Calculations on InYb3C in #221 (-1% uniaxial strain along [111]) with GAM yield a V/N of 26.3 Å³ per atom.

With MACE-MPA-0 (machine-learned potential), we obtain for Cu2BaP2 in #129 (+1.5% biaxial strain in the (001) plane) a V/N of 18.9 Å³ per atom.

With rev-vdW-DF2, we obtain for N in #15 (at 4 GPa) a V/N of 14.4 Å³ per atom.

With r2SCAN+SOC, we obtain for ordered ZnGa1.5Al0.5In in #71 a V/N of 18.8 Å³ per atom.

With r²SCAN, we obtain for GaCoInF6 in #5 a V/N of 15.9 Å³ per atom.

Calculations on ordered Ta0.5Nb0.5W in #47 (+3% biaxial strain in the (001) plane) with SevenNet-0 (machine-learned potential) yield a V/N of 17.5 Å³ per atom.

Calculations on PtNi in #10 (+1% uniaxial strain along [001]) with PBEsol yield a V/N of 12.9 Å³ per atom.

With BLYP, we obtain for Mn2ScP2 in #139 a V/N of 14.1 Å³ per atom.